Simulation summary

interstitial O atom near the interface of SiO₂ with GaN(1-100), a-SiO₂, distance to interface 1 = 0.7 Å, q = +2: bonds to 2 Ga + 1 Si, q = -2: bonds to 1 Ga + 1 Si | TASK (remark: one site in one model; the same calculation in HSE06 missed its lab check) | U_eff (q = -1) 0.44 eV
V_Si near the fully strained Si₀.₅Ge₀.₅/Si(001) heterointerface, 7.5 Å from interface 1 into the Si, bonded to 4 Si atoms | TASK (remark: one site in one model; the same calculation in HSE06 missed its lab check) | U_eff (q = +1) 0.01 eV | U_eff (q = 0) 0.60 eV | U_eff (q = -1) 0.05 eV